Simulation summary

crystal & space group & system & theory & remark & result \\
\hline
TaNbCo4 & F-43m & - & r²SCAN & - & density of states within about 0.2 eV of the Fermi level 0.729 states/eV per atom; spin polarisation near the Fermi level 13.81 %; largest spin moment on one atom 1.466 μB \\
Sn$_{2}$MnZr & Pmm2 & ferromagnetic & GGA-PBEsol & - & density of states within about 0.4 eV of the Fermi level 0.737 states/eV per atom; spin polarisation near the Fermi level -20.45 %; largest spin moment on one atom 3.159 μB \\
TiZrSiGe & Pm & pressure: 6 GPa & GGA-PBE & - & density of states within about 0.2 eV of the Fermi level 0.257 states/eV per atom \\
MoVLa$_{2}$N$_{4}$ & P$\bar{6}$m2 & +1% (0001) biaxial strain & GGA-PBEsol & - & volume 12 Å³/atom \\
CaMg$_{2}$PBi & P3m1 & - & GGA-PBEsol & - & lowest optical phonon at the zone centre (negative if imaginary) 102.5 cm⁻¹ \\
GeS & - & sheet & AM05 & - & electron affinity 3.3 eV \\
InMgAg$_{4}$La$_{2}$ & P4/mmm & - & GGA-PBE & - & formation energy -0.3 eV/atom \\
hcp Pd & P63/mmc & -1% biaxial strain in the (10-10) plane & rev-vdW-DF2 & doubtful & mean Fermi velocity 2.376 10⁵ m/s \\
ordered Ga$_{0.5}$Al$_{0.5}$N & P3m1 & -1.5% (0001) biaxial strain & TPSS & - & calculated smallest direct gap 2.699 eV \\
PdP6H12O4 & C2/m & - & r²SCAN+rVV10 & - & density 2.067 g/cm³; mean distance to the nearest neighbour 1.466 Å; lattice constant a 12.09 Å; lattice constant c 7.034 Å; β of the conventional cell 116.9 °; mean distance from the P site to its first shell of neighbours 1.428 Å \\
Ga4AlP5 & R3m & - & GGA-PBEsol & - & bulk modulus 85 GPa \\
MoNi & Pm$\bar{3}$m & - & MACE-MPA-0 (machine-learned potential) & doubtful: the cell is unstable against strain in DFT & elastic constant C11 89.41 GPa; elastic constant C12 255.7 GPa; elastic constant C44 76.42 GPa \\